{"formula": "Bi2GeS4", "sg": "R-3m", "xc": "r2SCAN+rVV10", "bulk modulus [GPa]": 40}
{"formula": "MgZr5Ru4", "sg": "P4/mmm", "xc": "r2SCAN", "bulk modulus [GPa]": 136}
{"formula": "K4Au2BiSb", "sg": "Amm2", "xc": "r2SCAN+rVV10", "bulk modulus [GPa]": 20}
{"formula": "Sc2CoNi2", "sg": "Immm", "xc": "r2SCAN", "bulk modulus [GPa]": 120}
{"formula": "Hf5ZnSb3", "sg": "P6_3/mcm", "xc": "r2SCAN", "bulk modulus [GPa]": 129}
{"formula": "Mn2GaAl", "sg": "Pmmm", "xc": "r2SCAN", "bulk modulus [GPa]": 101}
{"formula": "TbNiZn", "sg": "P-62m", "xc": "r2SCAN", "bulk modulus [GPa]": 95}
{"formula": "Co3Nb(PO4)4", "sg": "Pm", "xc": "r2SCAN+U", "bulk modulus [GPa]": 52}
{"formula": "CaIrPtGa2", "sg": "P4/nmm", "xc": "r2SCAN", "bulk modulus [GPa]": 127}
{"formula": "BaAl2Ge2", "sg": "I4/mmm", "xc": "r2SCAN", "bulk modulus [GPa]": 51}
{"formula": "Ca2AgF6", "sg": "P-1", "xc": "r2SCAN", "bulk modulus [GPa]": 71}
{"formula": "Ba7Fe6S14", "sg": "C2/c", "xc": "r2SCAN+rVV10", "bulk modulus [GPa]": 44}
{"formula": "Sc6NiIr5", "sg": "Cmmm", "xc": "r2SCAN", "bulk modulus [GPa]": 167}
{"formula": "La2Pd3AgZn4", "sg": "P-4m2", "xc": "r2SCAN", "bulk modulus [GPa]": 92}
{"formula": "Sr2Mg3H10", "sg": "C2/m", "xc": "r2SCAN", "bulk modulus [GPa]": 45}
{"formula": "Y3PdAg2In3", "sg": "P-62m", "xc": "r2SCAN", "bulk modulus [GPa]": 84}
{"formula": "Zr2CoPt9", "sg": "P4/mmm", "xc": "r2SCAN", "bulk modulus [GPa]": 239}
{"formula": "Ir2TaAl", "sg": "I4/mmm", "xc": "r2SCAN", "bulk modulus [GPa]": 275}
{"formula": "SrPd6As4", "sg": "P-6m2", "xc": "r2SCAN", "bulk modulus [GPa]": 128}
{"formula": "AgZn", "sg": "I4_1/amd", "xc": "r2SCAN", "bulk modulus [GPa]": 105}
{"formula": "Cu6FeSnS8", "sg": "F-43m", "xc": "r2SCAN", "bulk modulus [GPa]": 83}
{"formula": "Sc4CoPt2Zn", "sg": "R-3m", "xc": "r2SCAN", "bulk modulus [GPa]": 122}
{"formula": "SrZr2N3", "sg": "Immm", "xc": "r2SCAN", "bulk modulus [GPa]": 152}
{"formula": "Lu2FeC4", "sg": "Ibam", "xc": "r2SCAN", "bulk modulus [GPa]": 164}